Simulation summary

compound	space group	system	theory	result	experiment
chalcopyrite CdSnP2	I-42d	-	r2SCAN+rVV10	magnetic moment per atom 0.00 μB/atom	-
NaLi4Ti4Ga6	P4/mmm, no. 123	no spin	r2SCAN+rVV10	ΔHf -0.37 eV atom⁻¹	-
NaLiAc2O2Te2	Pccm	(010) surface	r2SCAN+rVV10	electron affinity χ from a semilocal functional 1.43 eV; VBM depth below vacuum (semi-local functional) 4.28 eV	-
LiAlO2	C2/c	-	HSE	calculated smallest valence-to-conduction band separation at the same k-point 8.27 eV; mass per unit volume 3.52 g cm⁻³; energy relative to competing phases 18 meV/atom	LiAlO2 (γ, P41212): density 2.55 g/cm³
Nb12Sb7Te21	R3m, no. 160	H_i	r²SCAN	binding energy of a single interstitial H atom -1.01 eV; V(host + one H atom) − V(host) 4.7 Å3; net spin moment change of the simulation cell after inserting one hydrogen atom 0.00 Bohr magnetons	-
C1b MnCoSb	-	-	r²SCAN	mass per unit volume 7.83 g cm⁻³; energy relative to competing phases 50 meV/atom; E_coh per atom 3.62 eV atom⁻¹; density of states at the Fermi level 0.68 per eV per atom	-
Sr3CuZn2Si3	Cmcm, no. 63	(001)-oriented surface	DFT-LDA	γ_surf 1.14 J/m²	-
Bi2Zr5O13	P21/c, no. 14	face: (1 7 -1)	a learned potential, on slabs that it relaxed and DFT didn't	area-weighted surface energy of the Wulff shape (MLIP-relaxed slabs, no DFT relaxation) 0.77 J/m²; area fraction of the dominant facet family in the Wulff shape (MLIP-relaxed slabs, no DFT relaxation) 54 %; flatness of the Wulff polyhedron based on surface slabs relaxed only with a machine-learned force field 2.87; Wulff shape elongation (MLIP-relaxed slabs, no DFT relaxation) 1.11; sphericity of the equilibrium crystal shape from slabs relaxed with a machine-learning potential rather than DFT 0.76; {17−1} Wulff area fraction, from slabs optimized with a machine-learned interatomic potential rather than DFT 18 %	-
AuIn11Si12Se36	C2	-	r2SCAN+rVV10	ΔHf -0.57 eV atom⁻¹	-
Ba31O30(OH)Br	Cm, no. 8	-	PBE0	volume per atom 21.4 Å³/atom	-
Al4SnSb2Te	P-42m, no. 111	-	r²SCAN	magnetic moment per atom 0.00 μB/atom	-
RaTaO3	Pm-3m, no. 221	V_O (q = 0)	r²SCAN	change in net magnetic moment per vacancy 0.00 Bohr magnetons	-
zinc silicate phase II	-	-	HSE	calculated smallest valence-to-conduction band separation at the same k-point 4.76 eV; mass per unit volume 4.63 g cm⁻³; energy relative to competing phases 26 meV/atom	Zn2SiO4 (willemite, R-3): band gap 5.4 eV, density 4 g/cm³ (specific gravity of mineral)
MnSc3Zr4N8	C222, no. 21	-	r²SCAN	ΔHf -1.89 eV atom⁻¹	-
KAgSc2O4	P-3m1	-	r2SCAN+rVV10	volume per atom 13.6 Å³/atom	-
LaLu5Mg4Ga2HfGe3O24	C2, no. 5	-	r²SCAN	magnetic moment per atom 0.00 μB/atom	-
Na10H(CH3)(CN2)4	P-1, no. 2	-	r2SCAN+rVV10	ΔHf -0.48 eV atom⁻¹	-
Zr4SiCN4	P3m1	-	r²SCAN	ΔHf -1.52 eV atom⁻¹	-
ScW3B4	Amm2, no. 38	(100)-oriented surface	GGA-PBEsol	γ_surf 3.05 J/m²	-
IrB2	Pmmn	-	r²SCAN	ΔHf -0.12 eV atom⁻¹	-
ZrSi3S8	P21/c, no. 14	-	r2SCAN+rVV10	ΔHf -1.00 eV atom⁻¹	-
sodium oxide	Pnma, no. 62	(001)-oriented surface	r²SCAN	valence band maximum below the vacuum level 2.95 eV	-
Bi2OSe2	P4/nmm, no. 129	-	r2SCAN+rVV10	ΔHf -0.74 eV atom⁻¹	-
Pd8Be7Al	Pm-3m	no spin	r²SCAN	mass per unit volume 8.45 g cm⁻³; E_coh per atom 4.53 eV atom⁻¹; density of states at the Fermi level 0.443 per eV per atom	-